Simulation summary

magnesium sulfide MgS [P63mc], (11-20) plane strained biaxially by -2.25% by AM05 → hole mass (harmonic mean over directions) 0.687 m_e
I6LiNaO16 [P-4], pressure: 10 GPa by DFT-r2SCAN (remark: doubtful) → hole mass (harmonic mean over directions) 1.552 m_e
MoSSeTe2W [Pmn21], (010) plane strained biaxially by +2.4% by PBE+D3(BJ) → hole mass (harmonic mean over directions) 0.920 m_e, energy relative to the unstrained cell 13.97 meV/atom, mean in-plane stress, positive in tension 4.360 GPa
CdS2TeZn2 [Imm2], same cell size and shape as MgZn2S2Te by DFT-PBEsol → hole mass (harmonic mean over directions) 0.493 m_e
cadmium mercury sulfide Cd4HgS5 [R3m] by DFT-PBEsol → hole mass (harmonic mean over directions) 0.203 m_e
antifluorite Li2O by DFT-PBEsol → hole mass (harmonic mean over directions) 1.339 m_e
Ga3PAs2 [P3m1], at 2 GPa by GLLB-SC → hole mass (harmonic mean over directions) 0.178 m_e
FeMg3S8 [R-3], -4.5% biaxial strain in the (11-20) plane, other dimensions held by DFT-PBEsol (remark: doubtful: the gap is so narrow that the bands may be inverted) → hole mass (harmonic mean over directions) 1.244 m_e
scandium zinc aluminum oxide ScZnAlO4 [R3m] by revTPSS (remark: doubtful) → hole mass (harmonic mean over directions) 1.686 m_e
tetragonal perovskite O3SrZr by DFT-PBE → hole mass (harmonic mean over directions) 2.339 m_e
sulvanite Cu3S4V [P-43m] by DFT-PBE → hole mass (harmonic mean over directions) 0.777 m_e
B3GaN3P [Pmm2] by GFN1-xTB (tight binding) (remark: doubtful) → hole mass (harmonic mean over directions) 0.540 m_e
sodium aluminum telluride NaAlTe2 [I4/mcm], +3% [100] uniaxial strain by DFT-PBE → hole mass (harmonic mean over directions) 0.740 m_e, energy relative to the unstrained cell -0.149 meV/atom, uniaxial stress, positive in tension -0.027 GPa
In2SSe [P-6m2], -0.5% [11-20] uniaxial strain by PBE+D3(BJ) (remark: doubtful: the differences between the cells may be largely numerical noise or rounding) → hole mass (harmonic mean over directions) 0.186 m_e
Cs2NaBiCl6 [P4/mmm], at 8 GPa by DFT (LDA) → hole mass (harmonic mean over directions) 0.487 m_e
pyrochlore La2O7Sn2, (001) plane strained biaxially by -3% by DFT-PBEsol → hole mass (harmonic mean over directions) 0.980 m_e, energy relative to the unstrained cell 23.57 meV/atom, mean in-plane stress, positive in tension -9.033 GPa
AgNaS [Cmcm] by DFT-PBEsol → hole mass (harmonic mean over directions) 0.461 m_e
Al3As4In3P2 [Cm] by DFT-PBEsol → hole mass (harmonic mean over directions) 0.162 m_e
Hf2O8SiZr [Amm2], same cell size and shape as Hf2ZrTiO8 by DFT-PBEsol → hole mass (harmonic mean over directions) 2.683 m_e
barium lanthanum tantalum oxide Ba2LaTaO6 [R-3] by DFT-r2SCAN (remark: doubtful) → hole mass (harmonic mean over directions) 2.116 m_e
KNaPdH4 [I-4m2] by DFT (LDA) (remark: doubtful) → hole mass (harmonic mean over directions) 2.972 m_e
C4SiSn3 [P-43m] by DFT-PBE → hole mass (harmonic mean over directions) 0.513 m_e, shear modulus (Hill average) 99.59 GPa, Young's modulus (Hill average) 242.4 GPa, elastic constant C11 232.5 GPa, elastic constant C12 97.98 GPa
hafnium zirconium oxide HfZrO4 [Pc], (001) plane strained biaxially by -0.5% by GLLB-SC → hole mass (harmonic mean over directions) 2.514 m_e
barium titanium tin oxide Ba2TiSnO6 [Amm2] by DFT-r2SCAN (remark: doubtful) → hole mass (harmonic mean over directions) 1.103 m_e
Ge3N8Si3 [Cc], pressure: 10 GPa by DFT-PBE (remark: doubtful) → hole mass (harmonic mean over directions) 1.401 m_e
gallium aluminum tin oxide Ga2Al2SnO8 [C2/m], +3% [001] uniaxial strain by DFT-PBE (remark: doubtful) → hole mass (harmonic mean over directions) 2.786 m_e
lead hafnium titanium oxide Pb2HfTiO6 [R3m] by DFT-PBE → hole mass (harmonic mean over directions) 0.570 m_e, energy relative to the Pmm2 structure 7.72 meV/atom
Ge4Si3Sn [P-4m2], +1.6% strain along [001], no Poisson relaxation by DFT-r2SCAN → hole mass (harmonic mean over directions) 0.113 m_e, energy relative to the unstrained cell 2.387 meV/atom, uniaxial stress, positive in tension 2.065 GPa
yttrium aluminum oxide YAlO3 [Imma], +0.75% [001] uniaxial strain by AM05 → hole mass (harmonic mean over directions) 0.976 m_e
CCaN2 [R-3m] by DFT (LDA) → hole mass (harmonic mean over directions) 0.744 m_e
MoO12Te3 [P4], same cell size and shape as W3MoO12 by DFT-PBEsol (remark: doubtful) → hole mass (harmonic mean over directions) 1.729 m_e
C [Ia-3], -1.2% biaxial strain in the (110) plane by DFT-r2SCAN → hole mass (harmonic mean over directions) 0.459 m_e, energy relative to the unstrained cell 6.156 meV/atom, mean in-plane stress, positive in tension -14.60 GPa [measured: unstrained C (diamond, Fd-3m): hole mass = 1.1 m_e (300 K)]